DFT results

[MACE-MPA-0 (machine-learned potential)] Ga7AlN3As5 (Cm): bulk modulus = 70 GPa
[DFT-r2SCAN] Sn4S7Se (Cm) (remark: doubtful): electron effective mass = 0.39 electron masses
[RPBE] NbTiSiGe (Pmmm): density of states within about 0.2 eV of the Fermi level = 0.507 states/eV per atom
[revPBE] lanthanum yttrium gallium oxide (LaYGa2O6) (P4/mmm): electron effective mass = 0.55 electron masses
[DFT-r2SCAN] LiTi3S6 (P-3m1): calculated band gap = 0.00 eV
[SevenNet-0+D3(BJ) (machine-learned potential)] GeSi3O8 (C2/m): volume = 8.3 Å³ per atom
[DFT-PBEsol] trigonal Ti2C (R-3m): lattice constant a = 3.054 Å, lattice constant c = 14.30 Å, density = 4.646 g/cm³, mean distance to the nearest neighbour = 2.098 Å, shortest distance from Ti to its first shell of neighbours = 2.098 Å, longest distance from Ti to its first shell of neighbours = 2.098 Å
[DFT-PBEsol] lead titanium tin oxide (Pb2TiSnO6) (P4/mmm): lowest optical phonon at the zone centre (negative if imaginary) = -160.5 cm⁻¹
[HSE06@PBE] Mg2GeSiN4 (I-4): calculated smallest direct gap = 4.882 eV
[DFT-PBE] HfTiW2Si4 (Pmm2): formation energy = -0.24 eV per atom
[DFT-PBEsol] GaAlN2 (P3m1), +2% uniaxial strain along [0001]: volume = 11.1 Å³ per atom
[PET-MAD-S 1.6 (machine-learned potential)] Cs2Pb2Cl3Br3 (P4mm): volume = 39.3 Å³ per atom